Simulation summary

Task: estimate the RPBE//r2SCAN+rVV10 result for the reaction SiH2Cl* → SiH2* + Cl* (decomposition of an adsorbed fragment; the group's Cl moves to a surface Si atom that is three or more bonds from its site, and its Si atom bonds to a surface Si atom that is two bonds from its site) at the two atoms of one dimer (Si-SiH2Cl and Si-Cl) on otherwise clean Si(001)-2x1 strained in plane by −1.5% (surface cell area 2.29 nm²) (remark: not checked against measurements; a state with two lone dangling bonds may have a lower, spin-polarized form; the reference surface relaxed to a lower form).
Answer: reaction energy ΔE -0.19 eV

Q: What does r2SCAN+rVV10 give for the band of the C-H stretch of CH3 bonded to Ru and Si (the higher in wavenumber of 2 such; 2 modes per cell) at the reacting site before the step SiMe3* → SiMe2* + Me* (earlier: SiMe3(NMe2) dissociates at its bond to NMe2) on clean Ru(0001) surface (1.0 nm² supercell) (remark: such values missed their lab check in r2SCAN+rVV10)?
A: The intensity-weighted average harmonic wavenumber is 3022 cm-1, the anharmonic vibrational frequency in the Morse approximation is 2861 cm-1 and the harmonic wavenumber ν̃ of the deuterated analogue (D instead of H) is 2192 cm-1.

Q: What does r2SCAN molecular dynamics give for the recoil ejection of HfCl3 from the surface of chlorinated m-HfO2(-111) with 2.3 on-top Cl and 6.9 bridge-site Cl per nm² (HfCl3 (bridging ligands included) given a 17.21 eV kick normal to and out of the surface, 4 Hf-O and 5 Cl-Hf bonds to the surface, Hf lying 2.16 Å below the top atom, 1.31 nm² lateral cell, 0 K, one MD run) (remark: may be off, as the trajectory didn't conserve energy well)?
A: The normal component of the HfCl3 kinetic energy after 160.53 fs is 2.67 eV, the normal component of the HfCl3 kinetic energy after 199.53 fs is 2.29 eV, the normal component of the HfCl3 kinetic energy after 238.53 fs is 2.15 eV, the normal component of the HfCl3 kinetic energy after 280.53 fs is 1.90 eV, the normal component of the HfCl3 kinetic energy after 325.53 fs is 1.77 eV and the normal component of the HfCl3 kinetic energy after 370.52 fs is 1.92 eV.

Q: What does r2SCAN+rVV10 with PBEsol's Born charges and ε∞ give for TiO2:Mg,W (rutile, 1 Mg_Ti + 1 W_Ti in 16 f.u.) (energetically lowest arrangement found, zero-stress geometry, Fmm2, a_rutile ≤ b_rutile, monodomain at 0 K, strain-clamped) (remark: this method missed its lab check; functionals disagree on how polar it is; the cell is polar, so this may be a frozen ferroelectric's response; undoped rutile TiO2 comes out much too soft)?
A: The dielectric constant along c between fields of ±1 MV/cm is 220, the P_ind (1 MV/cm, c axis, stiffer polarity) is 17.55 μC/cm2, the stored energy density at 1 MV/cm along c (stiffer field polarity) is 7.38 J/cm³, the field-induced polarisation along c at 1 MV/cm, softer sense is 21.14 μC/cm2 and the capacitive energy density at a c-axis field of 1 MV/cm (dielectrically softer polarity) is 9.30 J/cm³.

Task: estimate the PW6B95-D3(BJ)//ωB97X-D3(BJ) result for the gas-phase oxygen atom transfer reaction Pt(CH2CHCH2)2 + N2O → PtO(CH2CHCH2)2 + N2 (remark: the same calculation in ωB97M-V missed its lab check on activation energies; a far lower saddle may exist).
Answer: enthalpy of the singlet transition state relative to the separated reactants at 298 K 199.1 kJ/mol

Task: estimate the GGA-PBEsol result for the band of the antisymmetric N-H stretch of NH2 bonded to Si (one mode per cell) at the reacting site before the step N-H* + N-Hf(NH2)3* → (N)2Hf(NH2)2* + NH3 (earlier: HfCl4 binds at N-H and loses Cl as HCl, then NH3 replaces the grafted group's Cl with NH2, releasing HCl (three times)) on β-Si3N4(0001) with NH2 and NH coverages of 6.0 and 6.0 nm⁻² (1.5 nm² supercell) (remark: not checked against measurements; rough, from few k-points).
Answer: absolute IR intensity A per cell (E ∥ surface, both directions summed) 33 km/mol

Q: What does HSE give for interstitial chromium diffusion in sphalerite (zinc(II) sulfide) (path: the lowest for long-range travel, charge +1) (remark: not checked against measurements)?
A: The lowest eigenvalue of the saddle-point elastic dipole tensor relative to the orientation-averaged ground state (positive for lattice expansion) is -0.7 eV, the intermediate principal value of the saddle-point elastic dipole tensor relative to the orientation-averaged ground state (positive = expansive) is 3.2 eV and the ΔP_max, largest principal elastic dipole of the transition state after subtracting the orientation-averaged ground-state dipole (positive for dilatation of the crystal) is 3.2 eV.

Q: What does rev-vdW-DF2 give for an ordered monolayer of C6H6O (R-OH → RO* + H*, R = phenyl, H* on a surface anion) on adsorbate-free rutile-type TiO2(110) (3.49 × 10¹⁴ molecules/cm², 2 per cell) (remark: this kind of calculation missed its lab check; sensitive to the slab's thickness; such changes were mostly too negative)?
A: The WF shift vs. uncoated substrate (flat-band vacuum-level step) is -1.08 eV.

Q: What does rev-vdW-DF2 give for SiH3N(CH3)2* → SiH2N(CH3)2* + H* on the Si-terminated CoSi2(111) surface with 0.7 iPr-DAD/nm² preadsorbed (1.49 nm² cell, iPr-dad: 1,4-diisopropyl-1,4-diazabutadiene) (remark: the saddle is mainly another motion than the bond's breaking)?
A: The d_TS(Si-H), breaking bond is 1.52 Å, the modulus of the imaginary harmonic frequency of the transition structure on a rigid slab is 246 cm-1, the transition-state net Bader charge of the adsorbate is -0.07 e and the E_ZPE(TS) − E_ZPE(IS) is -0.04 eV.

Task: estimate the r2SCAN+rVV10 result for the band of the symmetric Rh-Al stretch of Al bonded to two C and three Rh (mixed with the motion of the slab's own bonds; one mode per cell) at the reacting site after the step AlMe3 → AlMe2* + Me* on bare Rh(111) (1.0 nm² cell) (remark: such values missed their lab check in r2SCAN+rVV10; the product may have lower forms).
Answer: ν̃_harm 312 cm-1 and harmonic wavenumber ν̃ of the deuterated analogue (D instead of H) 296 cm-1

Task: estimate the PBEsol on rescaled r2SCAN geometries result for P trapped at a vacancy of N in Ti2N (space group P42/mnm) (P next to 6 Ti) (remark: not checked against measurements; the lowest interstitial has a host atom off its site, which may take a high barrier to reach; in the undisturbed crystal it would dissolve less, bind to vacancies more strongly and perhaps move faster).
Answer: binding energy of interstitial phosphorus to the vacancy excluding ZPE (positive for attraction) 2.02 eV and P–vacancy binding energy (relative to interstitial P, positive for attraction, with r2SCAN ZPE correction) 2.02 eV

Q: What does harmonic transition-state theory on RPBE//rev-vdW-DF2 give for the formation of SiH3SiH2* and H* from Si2H6* on the Ni/Si-terminated NiSi(111) slab with Cl preadsorbed at an areal density of 6.9 nm⁻² (1.16 nm² surface supercell) (remark: the layer rearranges into a higher form than its reference, and a lower one may exist; the surface itself rearranges)?
A: The log10 of the reverse reaction rate per site in s⁻¹ at unit coverages and 300 °C is 9.6.

Task: estimate the rev-vdW-DF2 result for Ta_Co in the outermost plane of the ferromagnetic Co(0001) surface.
Answer: Ta height above the topmost atoms of the clean surface 0.16 Å, distance of Ta from the ideal lattice position 0.16 Å, r(Ta–nearest Co) 2.53 Å, Bader net atomic charge Q(Ta) 0.92 e, change in the slab's magnetic moment -5.1 μB and largest atomic displacement in the host lattice 0.05 Å

Task: estimate the PBEsol ΔSCF on HSE06 geometries result for a Ga atom (bonded to 3 O at 1.81 to 1.84 Å and 1 N at 1.91 Å; bonded to the added N; 4.9 Å into the amorphous InGaZn4O7 from the interface) at N on O's site with added H (charge 0; 6.8 Å into the amorphous InGaZn4O7 from the interface) in a stack of amorphous InGaZn4O7 capped with amorphous HfO2 (remark: atoms' shifts narrowly missed their lab check; one small model of the interface).
Answer: XPS binding-energy shift of Ga 2p from the same atom's defect-free value -0.10 eV, ΔE_B^initial(Ga 2p) vs. the same atom without the defect 0.04 eV and final-state component of the Ga 2p CLS vs. the same atom in the defect-free cell -0.14 eV

Q: What does r2SCAN with half a core hole give for an O atom (neighbours Ga at 1.87 Å (which has 4 O), In at 2.00 Å (4 O), In at 2.25 Å (5 O); 2.16 Å from the defect) at an O vacancy (charge +2; the missing O was bonded to 3 In and 1 Ga; nearest metals In at 2.3 Å, Ga at 2.4 Å, In at 2.6 Å, In at 2.8 Å and In at 3.8 Å) in amorphous In-Ga-O with In:Ga = 1:1 (convolved with a 1 eV broadening function, energies calibrated on the observed peak of ZnO) (remark: such values missed their lab check; a learned potential made the glass)?
A: The rising-edge energy at 0.25 Mb in the O K-edge absorption spectrum is 530.91 eV, the O K-edge XAS centroid (528–548 eV) is 538.46 eV, the energy of the 1st of 4 peaks in the oxygen K-edge X-ray absorption spectrum is 533.2 eV, the position of the 2nd of 4 oxygen K-edge absorption peaks is 534.9 eV, the O K-edge XANES peak position (peak 3 of 4) is 540.0 eV and the oxygen K-edge absorption peak energy (4th of 4 peaks) is 546.1 eV.

Task: estimate the r2SCAN+rVV10//rev-vdW-DF2 result for SiCH3* → CH3* + Si*, Al/Cu-terminated η2-CuAl(001), axes b < c < a (remark: not checked against measurements).
Answer: reaction energy E_rxn, non-interacting separate adsorbates -0.13 eV

Q: What does DD-PBE0 on HSE06 geometries give for the oxygen vacancy complexed with a zinc-on-gallium antisite in indium gallium zinc oxide (InGaZnO4) (space group P2/m, No. 10) (Ga and Zn ordered in rows, charge 0, spin 1/2, on the O site with 2 Ga and 2 Zn at a mean 1.99 Å, about Cs symmetry, nucleus: In with 6 O at 2.15 to 2.21 Å, 3.57 Å from the atom with the most spin, mean of 2 alike) (remark: this charge is never the stable one)?
A: The e²Qq/h of ¹¹⁵In is 142 MHz and the atomic spin population (Voronoi partitioning) is 0.003 electrons.

Task: estimate the DD-PBE0 on HSE06 geometries result for a chlorine-on-oxygen substitution complexed with a carbon-on-oxygen substitution in monoclinic zirconium oxide (space group P21/c, No. 14) (charge -2, spin 1/2, on the O site with 4 Zr at a mean 2.21 Å and the O site with 3 Zr at a mean 2.09 Å, about C1 symmetry, nucleus: Zr with 7 O at 2.06 to 2.29 Å, 5.55 Å from the atom with the most spin) (remark: not checked against measurements).
Answer: C_Q(⁹¹Zr) -25.3 MHz

Q: What does HSE give for S on O's site next to Zn on Ga's site in beta-Ga2O3 (space group C2/m) (charge 0, spin 1/2, on the Ga site with 4 O at a mean 1.84 Å and the O site with 3 Ga at a mean 1.91 Å, about Cs symmetry, nucleus: S with 1 Zn at 2.31 Å and 2 Ga at 2.31 to 2.32 Å, part of the defect and with the most spin) (remark: this charge is never the stable one; the isotropic part lacks core polarization)?
A: The smallest-magnitude principal component of A(³³S) is -53.4 MHz, the ³³S principal hyperfine coupling constant of intermediate magnitude is -54.3 MHz and the largest-magnitude principal value of the ³³S hyperfine tensor is 167 MHz.

Q: What does r2SCAN with a full core hole give for an O atom (neighbours Ga at 1.82 Å (which has 4 O), In at 2.15 Å (6 O), In at 2.36 Å (6 O)) in amorphous multicomponent oxide with In, Ga and Zn cations in a mole ratio of 3:2:1 (non-defective cell, melt-quench realization 7, spectrum broadened by 1 eV, photon energies calibrated using the experimental ZnO peak) (remark: such values missed their lab check; a learned potential made the glass)?
A: The rising-edge energy at 0.25 Mb in the O K-edge absorption spectrum is 531.55 eV, the O K-edge XAS centroid (528–548 eV) is 538.12 eV, the energy of the 1st of 3 peaks in the oxygen K-edge X-ray absorption spectrum is 532.8 eV, the position of the 2nd of 3 oxygen K-edge absorption peaks is 536.9 eV and the O K-edge XANES peak position (peak 3 of 3) is 539.5 eV.

Q: What does r2SCAN+rVV10 give for gadolinium-doped HfO2 in the polar Pca2_1 phase, Gd on 6.25% of cation sites with compensating V_O on 1.56% of O sites (uniform switching with polar-spacer interchange, (111) film, ε_biax = +2%, one quasirandom Hf30Gd2O63 cell) (remark: another path to the same state is lower; 4f levels left out)?
A: The average volume per cation in the transition-state structure is 35.65 Å^3 and the computed bandgap energy (at the transition state) is 3.99 eV.

Q: What does PBEsol ΔSCF on r2SCAN geometries give for interstitial lithium complexed with a beryllium-on-gallium substitution in α-gallium(III) nitride (charge 0, atom: Li with 5 N at 1.88 to 2.29 Å, 1 Be at 2.10 Å and 5 Ga at 2.27 to 2.61 Å, part of the defect) (remark: such values missed their lab check, which had only other elements)?
A: The ΔE_B(Li 1s) relative to Li_Ga (q = -2) is 3.08 eV.

Task: estimate the rev-vdW-DF2 result for the band of the O-H stretch of hydrogen-bonded OH bonded to Si (the highest in wavenumber of 3 such; one mode per cell) at the reacting site after the step O-H* + SiMe3(OMe) → O-SiMe2(OMe)* + CH4 on a-SiO2 (4.1 OH/nm²) (1.5 nm² supercell) (remark: one small patch, and a learned potential made the glass; the product may have lower forms).
Answer: average length of the stretching bonds 0.992 Å

Q: What does harmonic transition-state theory on rev-vdW-DF2 give for the reaction Al(CH3CH(CH2)CH3)2(iPr-amd)* → Al(CH3CH(CH2)CH3)2* + iPr-amd* on Al/Cu-terminated θ-CuAl2(101) (iPr-amd: N,N'-diisopropylacetamidinate) (remark: this method missed its lab check on barriers; the surface itself rearranges)?
A: The log10 of the rate constant of the forward reaction in s⁻¹ at 200 °C is 8.9, the log10 of the rate constant of the forward reaction in s⁻¹ at 300 °C is 9.7, the log10 of the rate constant of the forward reaction in s⁻¹ at 400 °C is 10.3, the log10 of the reverse reaction rate per site in s⁻¹ at unit coverages and 300 °C is 5.5 and the log10 of the reaction probability per incident gas molecule at 300 °C is -1.3.

Task: estimate the ωB97M-V/C-PCM//B3LYP-D4 result for the Si-N bond-breaking reaction in wet etching of silicon nitride by aqueous HF plus H3O⁺ (cluster model Si(NH2)3-NHSiF3) (associative reaction path, 1 M etchant as a preformed complex, 3 added explicit waters) (remark: this method missed its lab check; no saddle was found, so a constrained structure stands in for it).
Answer: free energy of activation from the separated reactants to the first transition state at 25 °C (Si–F bond formation with 2 hydrogen transfers) -16.7 kJ/mol

Q: What does HSE give for an O atom (bonded to 1 Si at 1.60 Å and 1 Ga at 1.81 Å with an angle of 120°; 3.1 Å from the defect's centre; 1.0 Å into the amorphous SiO2 from the interface at the metal face (0001) of Al0.25Ga0.75N) at a Ga dangling bond (backed by three N) (charge -1; 0.2 Å into the Al0.25Ga0.75N from the interface at the metal face (0001) of Al0.25Ga0.75N) in a stack of SiO2 on polar Al0.25Ga0.75N surfaces (remark: one small model of the interface)?
A: The ground-state IAO charge of O is -0.87 e.

Q: What does optB88-vdW//rev-vdW-DF2 give for H atom adsorbed on Ir(111) at an I precoverage of 4.8 nm⁻² (1.03 nm² surface supercell) (remark: the same calculation in rev-vdW-DF2 missed its lab check on clean surfaces)?
A: The ΔE_form, H2(g) reference is -0.45 eV and the E_ads − E_ads(clean surface), positive if weaker is 0.02 eV.

Q: What does r2SCAN+rVV10 give for a free-standing fluorite (Fm-3m) CeO2(100) slab with 6 cation layers (1 HF adsorbed on each surface per 29 Å² cell) (remark: not checked against measurements)?
A: The interlayer relaxation between cation layers 1 and 2 relative to the bulk (numbered from the surface, averaged over both faces) is -0.2 %, the interlayer relaxation between cation layers 2 and 3 relative to the bulk (numbered from the surface, averaged over both faces) is 0.1 % and the interlayer relaxation between cation layers 3 and 4 relative to the bulk (numbered from the surface, averaged over both faces) is 0.0 %.

Task: estimate the DD-PBE0 on HSE06 geometries result for a zinc-on-aluminum substitution complexed with a gallium-on-aluminum substitution in corundum (aluminium oxide) (charge +1, spin 1, about C1 symmetry, nucleus: O with 3 Al at 1.89 to 1.96 Å and 1 Zn at 2.07 Å, 2.63 Å from the atom with the most spin) (remark: HSE06, which gave the structure, may spread the hole too far).
Answer: isotropic hyperfine interaction with the oxygen-17 nucleus -18.8 MHz, anisotropic ¹⁷O hyperfine coupling constant b (A∥ = a + 2b) -25.8 MHz, ¹⁷O NQCC -5.71 MHz and atomic spin population (Voronoi partitioning) 0.318 electrons

Q: What does transition-state theory on rev-vdW-DF2//r2SCAN+rVV10 give for the reaction GeH3SiH3(g) + H* → SiH3* + GeH4(g) (exchange with a surface group; the molecule's Si atom gives one of its own H atoms to the leaving group, and takes the surface's) at a surface Ge atom next to Si on H/Si(001)-(2×1) surface (2.36 nm² surface cell) (remark: not checked against measurements)?
A: The log10 of the reaction rate per free site (s⁻¹) from the gas phase at 1 Torr and 400 °C is -8.4, the log10 of the reaction rate per free site (s⁻¹) from the gas phase at 1 Torr and 600 °C is -5.8, the log10 of the reaction rate per free site (s⁻¹) from the gas phase at 1 Torr and 800 °C is -4.1, the log10 of the reaction rate per free site (s⁻¹) from the gas phase at 1 Torr and 1000 °C is -2.9, the decadic logarithm of the unimolecular rate constant (s⁻¹) for reaction of the adsorbed complex at 400 °C is 0.0 and the decadic logarithm of the unimolecular rate constant (s⁻¹) for reaction of the adsorbed complex at 600 °C is 3.0.

Task: estimate the RPBE//r2SCAN+rVV10 result for the reaction WF6 → WF5* + F* (dissociative adsorption) on bare TiN(100) facet (surface cell area 1.16 nm²) (remark: not checked against measurements; its electronic state is in doubt).
Answer: pre-reaction adsorption energy, negative when bound -1.33 eV

Q: What does RPBE ΔSCF on r2SCAN+rVV10 geometries give for a C atom (in C5H7CuO2; bonded to O and 2 C, and to W of the surface) of the adsorbed product of the step Cu(acac)2 → Cu(acac)* + acac* on clean W(110) surface (θ = 0.88 nm⁻²) (remark: not checked against measurements; the product may have lower forms)?
A: The E_B(C 1s) + Φ(adsorbate-free surface) − E_B(C 1s of C bonded to 4 H in gas-phase CH4) is -1.22 eV.